DFT results

| formula | space group | functional | result |
|---|---|---|---|
| TaW<sub>2</sub> | Fmmm | DFT (r2SCAN) | worst-axis ρ<sub>0λ</sub> 10.7 ×10⁻¹⁶ Ω m² |
| La<sub>6</sub>As<sub>5</sub>F | C2/m | r²SCAN+rVV10 | worst-axis ρ<sub>0λ</sub> 32.7 ×10⁻¹⁶ Ω m² |
| Ca<sub>2</sub>Pt<sub>4</sub>ZnSn<sub>3</sub> | P-4m2 | DFT (r2SCAN) | worst-axis ρ<sub>0λ</sub> 32.4 ×10⁻¹⁶ Ω m² |
| Hf<sub>4</sub>InSnB<sub>2</sub> | P-6m2 | DFT (r2SCAN) | worst-axis ρ<sub>0λ</sub> 85.3 ×10⁻¹⁶ Ω m² |
| Na<sub>3</sub>U<sub>2</sub>NpN<sub>6</sub> | C2/m | DFT (r2SCAN) | worst-axis ρ<sub>0λ</sub> 400 ×10⁻¹⁶ Ω m²; spin polarization of the current 100 % |
| La<sub>5</sub>CoAg<sub>2</sub> | Pbam | DFT (r2SCAN) | worst-axis ρ<sub>0λ</sub> 36.0 ×10⁻¹⁶ Ω m²; spin polarization of the current 5 % |
| WNiIr | Imm2 | DFT (r2SCAN) | worst-axis ρ<sub>0λ</sub> 25.9 ×10⁻¹⁶ Ω m² |
| TiCoRh<sub>4</sub>Zn<sub>2</sub> | P4/mmm | DFT (r2SCAN) | worst-axis ρ<sub>0λ</sub> 40.7 ×10⁻¹⁶ Ω m² |
| Sr<sub>2</sub>Pd<sub>4</sub>InSn | P-3m1 | DFT (r2SCAN) | worst-axis ρ<sub>0λ</sub> 41.3 ×10⁻¹⁶ Ω m² |
| Tm<sub>4</sub>Ni<sub>13</sub>C<sub>4</sub> | Cmmm | DFT (r2SCAN) | worst-axis ρ<sub>0λ</sub> 30.1 ×10⁻¹⁶ Ω m² |
| YbHg<sub>3</sub> | P6<sub>3</sub>/mmc | DFT (r2SCAN) | worst-axis ρ<sub>0λ</sub> 12.9 ×10⁻¹⁶ Ω m² |
| Ba<sub>2</sub>Pd<sub>4</sub>InAs<sub>3</sub> | P-4m2 | DFT (r2SCAN) | worst-axis ρ<sub>0λ</sub> 40.0 ×10⁻¹⁶ Ω m² |